Calculated properties

amorphous In-Ga-Zn-O (In:Ga:Zn = 1:2:1), O atom (bonded to 1 In, 1 Ga and 1 Zn; 3.43 Å from the defect) at an O vacancy holding one H (charge -1; as H on metal; the missing O was bonded to 2 In and 1 Ga; nearest metals Ga at 1.6 Å, In at 1.9 Å, In at 2.3 Å, In at 3.2 Å and Zn at 3.3 Å) by HSE06 on r2SCAN geometries (remark: such values missed their lab check; a learned potential made the glass; metals trap two of the electrons, and in HSE06 such forms are almost never as stable as charge +1) -> ¹⁷O C_Q 5.37 MHz
amorphous InGaZnO4 (cooled at 3 K/ps), O atom (bonded to 1 In, 1 Ga and 2 Zn; to 1 In, 1 Ga and 1 Zn without the defect; 2.53 Å from the defect) at interstitial H (charge -1; as a hydroxyl; nearest metals Zn at 2.3 Å, Zn at 2.5 Å, In at 2.6 Å, In at 2.6 Å and Ga at 3.0 Å) by r2SCAN meta-GGA (remark: such values missed their lab check; a learned potential made the glass; it may ionize in a larger cell; metals trap two of the electrons, and in HSE06 such forms are almost never as stable as charge +1) -> ¹⁷O C_Q -2.00 MHz, electric field gradient asymmetry parameter 0.62